First-principles data

compound	case	theory	remark	Ga–O distance (attacked atom to leaving atom) [Å]	distance between the attacked Ga and the O of the molecule [Å]	internuclear distance r from the transferred H to the O of the attacking molecule [Å]	O(leaving)–H(transferred) distance [Å]
a-Ga2O3	reaction Ga-O + H2O → Ga-OH + H-O of one molecule with one Ga-O bond, for one 1.82 Å Ga–O linkage taken as typical, its attacked Ga starting with 4 bonds to O and its outgoing O with 3 to Ga at 119° and 133° to the linkage, once the molecule has reacted	r2SCAN+rVV10	a learned potential made the glass; other bonds change too; the attacked bond doesn't fully break	1.96	1.94	3.62	0.99